DFT results

Crystal & System & Functional & Remark & Result \\
\hline
self-supporting (112)-cut sheet of tetragonal anatase (I41/amd) TiO$_{2}$ made up of 4 layers of cations & pristine surface & r2SCAN+rVV10 & not checked against measurements & ⟨d$_{bond}$⟩ in cation layer 1 from the surface (both faces averaged) 1.855 Å; ⟨d$_{bond}$⟩ in cation layer 2 from the surface (both faces averaged) 1.937 Å \\
freestanding (111) membrane of 5 cation layers taken from the rhombohedral R3 polymorph of HfO$_{2}$ & positive termination with F⁻ attached, negative termination with O substituted by F, 1 of each per 44 Å² in-plane cell, indices in the 5.1 × 5.1 × 5.1 Å basis & r2SCAN+rVV10 & not checked against measurements; it may have no barrier to the lower form; only metastable & average bond length in cation layer 1 from the positive polar surface 2.105 Å; average bond length in cation layer 2 from the positive polar surface 2.122 Å; average bond length in cation layer 3 from the positive polar surface 2.131 Å; average bond length in cation layer 4 from the positive polar surface 2.124 Å; average bond length in cation layer 5 from the positive polar surface 2.101 Å \\
a free-standing (112) film of 8 cation layers cut from tetragonal (P42/nmc) ZrO2 & indexed on a 3.6 × 3.6 × 5.2 Å cell, with 1 HF taken up on each face per 37 Å² cell & r2SCAN+rVV10 & not checked against measurements; it may have no barrier to the lower form; only metastable & ⟨d$_{bond}$⟩ in cation layer 1 from the surface (both faces averaged) 2.079 Å; ⟨d$_{bond}$⟩ in cation layer 2 from the surface (both faces averaged) 2.118 Å; ⟨d$_{bond}$⟩ in cation layer 3 from the surface (both faces averaged) 2.181 Å; ⟨d$_{bond}$⟩ in cation layer 4 from the surface (both faces averaged) 2.150 Å \\
isolated slab of 5 cation layers cleaved from bulk rutile SnO$_{2}$ (P42/mnm) along the (110) plane & pristine surface & r2SCAN+rVV10 & not checked against measurements & ⟨d$_{bond}$⟩ in cation layer 1 from the surface (both faces averaged) 2.050 Å; ⟨d$_{bond}$⟩ in cation layer 2 from the surface (both faces averaged) 2.061 Å; ⟨d$_{bond}$⟩ in cation layer 3 from the surface (both faces averaged) 2.061 Å \\
slab model of the orthorhombic Pca21 Hf$_{0.5}$Zr$_{0.5}$O$_{2}$ (001) surface (free-standing, 6 cation layers) & c is the polar axis, cation planes alternate between Hf and Zr, top and bottom surfaces each gain 1 NH$_{3}$ per cell (26 Å²), face names follow the as-cut polarization & r2SCAN+rVV10 & not checked against measurements; the film left that phase as it relaxed, and what it became depends on the search & average bond length in cation layer 1 from the positive polar surface 2.102 Å; average bond length in cation layer 2 from the positive polar surface 2.117 Å; average bond length in cation layer 3 from the positive polar surface 2.120 Å; average bond length in cation layer 4 from the positive polar surface 2.120 Å; average bond length in cation layer 5 from the positive polar surface 2.117 Å; average bond length in cation layer 6 from the positive polar surface 2.098 Å \\
a free-standing (110) film of 3 cation layers cut from rock salt (Fm-3m) ZnO & bare & r2SCAN+rVV10 & not checked against measurements; it may have no barrier to the lower form; only metastable & ⟨d$_{bond}$⟩ in cation layer 1 from the surface (both faces averaged) 2.099 Å; ⟨d$_{bond}$⟩ in cation layer 2 from the surface (both faces averaged) 2.103 Å \\
a free-standing (0001) film of 6 cation layers cut from wurtzite (P63mc) AlN & 2×2 cell, with 1 × (N³⁻ added on the positive face and N³⁻ taken off on the negative face) per 33 Å² cell & r2SCAN+rVV10 & not checked against measurements & average bond length in cation layer 1 from the positive polar surface 1.898 Å; average bond length in cation layer 2 from the positive polar surface 1.891 Å; average bond length in cation layer 3 from the positive polar surface 1.887 Å; average bond length in cation layer 4 from the positive polar surface 1.887 Å; average bond length in cation layer 5 from the positive polar surface 1.882 Å; average bond length in cation layer 6 from the positive polar surface 1.817 Å \\
a free-standing (001) film of 6 cation layers cut from rutile (P42/mnm) GeO2 & bare & r2SCAN+rVV10 & not checked against measurements & ⟨d$_{bond}$⟩ in cation layer 1 from the surface (both faces averaged) 1.789 Å; ⟨d$_{bond}$⟩ in cation layer 2 from the surface (both faces averaged) 1.931 Å; ⟨d$_{bond}$⟩ in cation layer 3 from the surface (both faces averaged) 1.892 Å \\